First-principles data

Q: What does r2SCAN+rVV10 give for tetragonal Zr(IO3)4 (P4/n)?
A: The ΔH_f is -0.95 eV per atom.

Q: What does r²SCAN give for hexagonal YbIr4B (P6/mmm)?
A: The ΔH_f is -0.43 eV per atom.

Task: estimate the r²SCAN result for monoclinic Cs4BSe2I3 (C2/m).
Answer: ΔH_f -1.34 eV per atom

In experiments on Dy2O3 (Ia-3), the formation enthalpy is -1863.1 kJ/mol, or -3.8619 eV/atom (298 K).
Task: estimate the r²SCAN result for monoclinic Dy2O3 (C2/m).
Answer: ΔH_f -3.88 eV per atom